First-principles data

r²SCAN gives tetragonal Ba₂LuO₄ (I4/mmm) a B0 of 97 GPa. r²SCAN gives mu-Ta₆Ni₇ a B0 of 229 GPa. r²SCAN predicts that hexagonal Zr₂CTe (P6₃/mmc) has a B0 of 142 GPa. r²SCAN predicts that cubic PbTcO₃ (Fd-3m) has a B0 of 162 GPa. r2SCAN+rVV10 predicts that ZrAuIn (P-62m) has a B0 of 130 GPa. r²SCAN predicts that tetragonal MgBeTe₂ (I-42d) has a B0 of 47 GPa. r2SCAN+rVV10 predicts that rhombohedral Li₂ReBr₆ (R-3) has a B0 of 18 GPa. r²SCAN predicts that hexagonal BaPt₅ (P6/mmm) has a B0 of 165 GPa. r2SCAN+rVV10 predicts that BaTaSe3 (P63/mmc) has a B0 of 53 GPa. r2SCAN+rVV10 predicts that monoclinic BiSbTe₃ (P2/m) has a B0 of 30 GPa. r²SCAN predicts that Ba3Ta5O15 (P4/mbm) has a B0 of 188 GPa. r²SCAN predicts that monoclinic Fe₆Ga (C2/m) has a B0 of 163 GPa. r²SCAN gives rhombohedral Nd₃HoZr₄O₁₄ (R-3m) a B0 of 177 GPa. r2SCAN+rVV10 gives HgBeTe2 (I-42d) a B0 of 52 GPa. r²SCAN predicts that rhombohedral LaThCo₄ (R3m) has a B0 of 93 GPa. r2SCAN+rVV10 predicts that orthorhombic SrPdIn (Pnma) has a B0 of 62 GPa. r²SCAN gives monoclinic ZrNb₄ (C2/m) a B0 of 148 GPa. r²SCAN predicts that orthorhombic Al₄As₂O₉ (Pbam) has a B0 of 123 GPa. r²SCAN gives Ba8Au5 (C2/m) a B0 of 18 GPa. r2SCAN+D4 predicts that orthorhombic TaNbW₂S₈ (Pmm2) has a B0 of 54 GPa. r²SCAN predicts that orthorhombic GdCo₂Ni₂B (Cmm2) has a B0 of 163 GPa. r2SCAN+rVV10 predicts that Li2Pb2S3 (C2/m) has a B0 of 32 GPa. r2SCAN+U gives orthorhombic MgTi(PO₄)₂ (Pmc2₁) a B0 of 61 GPa. r²SCAN predicts that orthorhombic SrZn₂O₃ (Immm) has a B0 of 134 GPa. r²SCAN gives Ba3SiO (Pnma) a B0 of 41 GPa. PBEsol predicts that tetragonal MoSi (P4/nmm) has a B0 of 236 GPa. r²SCAN predicts that Tm6CoBi2 (P-62m) has a B0 of 64 GPa. r²SCAN gives LuMnSn2 (P21/m) a B0 of 60 GPa. r2SCAN+rVV10 predicts that triclinic OsMo₇Se₁₆ (P1) has a B0 of 47 GPa. r²SCAN gives Ni3Si (Pm-3m) a B0 of 239 GPa. r²SCAN predicts that monoclinic Zr₂CoNi₆ (C2/m) has a B0 of 188 GPa. r2SCAN+U predicts that monoclinic Ba₂Mn(AsO₄)₂ (P2₁/c) has a B0 of 61 GPa.